Simulation summary

r2SCAN meta-GGA gives the Ga–Ga complex (Ga_Zr–Ga_Zr) in baddeleyite (zirconium oxide) (charge -2) (remark: such values missed their lab check, which had only other elements) an initial-state ΔBE(Zr 3d) vs. defect-free crystal (single atom at r = 2.9 Å from defect center) of -0.49 eV, an initial-state ΔBE(Zr 3d) vs. defect-free crystal (single atom at r = 3.0 Å from defect center) of -0.53 eV, an initial-state ΔBE(Zr 3d) vs. defect-free crystal (single atom at r = 3.9 Å from defect center) of -0.52 eV and an initial-state ΔBE(Zr 3d) vs. defect-free crystal (single atom at r = 4.2 Å from defect center) of -0.38 eV.
r2SCAN meta-GGA predicts that the Mg–Y complex (Mg_Hf–Y_Hf) in ordered Hf0.5Zr0.5O2 (space group #7) (polar orthorhombic phase, Hf and Zr in alternate (001) planes, charge -1) (remark: such values missed their lab check, which had only other elements) has an initial-state ΔBE(Zr 3d) vs. defect-free crystal (single atom at r = 3.0 Å from defect center) of -0.40 eV.